Calculated properties

When C15 YPt<sub>2</sub> is calculated with PET-MAD-S 1.6 (machine-learned potential), the bulk modulus K is 152 GPa.
When zinc-blende AlAs (F-43m, #216) (uniaxial strain ∥ [111]: -3%) is calculated with HSE06@PBE, the theoretical energy band gap is 1.9 eV. In the lab, unstrained AlAs (F-43m) shows a band gap of 2.16 eV (298 K).
When ScBN2 (P-6m2) is calculated with rVV10, the volume per atom is 15 Å3/atom.
We ran rev-vdW-DF2 on Ge<sub>4</sub>SSe<sub>3</sub> (Pm, #6) (uniaxial strain ∥ [010]: +0.5%) and found that its electron effective mass m* is 0.24 mₑ.
We ran LAK on LaBiTi<sub>2</sub>O<sub>6</sub> (P4/mmm, #123) (pressurized to 8 GPa) and found that its mean density of states in a window of roughly ±0.2 eV centred on E<sub>F</sub> is 0.615 states/eV per atom.
When BaSe<sub>2</sub> (I4/mmm, #139) is calculated with DFT (LDA), the theoretical energy band gap is 0.9 eV.
We ran PBE+U+D3 on CsLiO (Cmcm, #63) and found that its volume per atom is 26 Å3/atom.
We ran DFT-PBEsol on Nb<sub>5</sub>P<sub>6</sub> (P6<sub>3</sub>/mcm, #193) (-0.75% (0001) biaxial strain) and found that its volume per atom is 16 Å3/atom.
When NaLiNbO<sub>2</sub> (P3m1, #156) is calculated with vdW-DF-cx, the formation energy is -1.8 eV per atom.
When CsRbOs<sub>4</sub>O<sub>12</sub> (I-4m2, #119) (-2% (001) biaxial strain) is calculated with MACE-MPA-0 (machine-learned potential) (remark: doubtful), the energy relative to the unstrained structure is 7.034 meV/atom and the average in-plane normal stress (+ tensile, − compressive) is -3.829 GPa.
When In<sub>2</sub>GaP<sub>2</sub>Bi (P3m1, #156) (-1.5% (0001) biaxial strain) is calculated with DFT-r2SCAN, the cell parameter a is 4.211 Å, the cell parameter along the c axis is 10.56 Å, the theoretical density is 5.841 g/cc, the average distance from each atom to its closest neighbor is 2.510 Å, the minimum first-shell distance around In is 2.565 Å and the longest In–X distance (X = first-shell neighbor) is 2.904 Å.
We ran DFT-PBEsol on Sc<sub>4</sub>AlN<sub>5</sub> (R-3m, #166) (+2.4% equibiaxial strain in (0001), other strain components zero) (remark: doubtful: the gap is so narrow that the bands may be crossed or inverted) and found that its theoretical E<sub>g</sub>^dir is 1.307 eV.
We ran DFT-PBEsol on Mn<sub>2</sub>STe (R-3m, #166) (uniaxial strain ∥ [0001]: -1.2%) and found that its volume per atom is 18 Å3/atom.
We ran EAM (force field) on Ni<sub>2</sub>Cu<sub>3</sub>Al (Pm, #6) (+2.4% (001) biaxial strain) and found that its energy relative to the unstrained structure is 7.481 meV/atom and its average in-plane normal stress (+ tensile, − compressive) is 3.748 GPa.
We ran MS2 on TiTaNbC<sub>3</sub> (I4mm, #107) and found that its mean density of states in a window of roughly ±0.2 eV centred on E<sub>F</sub> is 0.324 states/eV per atom.
When Li<sub>2</sub>GaAlGe<sub>2</sub> (R3m, #160) is calculated with DFT-PBE, the volume per atom is 18 Å3/atom.